Within r2SCAN+rVV10, SiF₄ adsorbed on Cl-terminated Si(111), with one Cl on each top Si atom (non-dissociative adsorption, θ = 0.87 nm⁻²) is found to have a deformation energy of the surface of 0.00 eV, a deformation energy of the adsorbate of 0.00 eV, an interaction energy of the deformed adsorbate and surface of -0.19 eV, a nonlocal dispersion term of the adsorption energy of -0.13 eV, a zero-point energy change on adsorption of 0.01 eV and a highest harmonic wavenumber of the adsorbate of 1025 cm-1.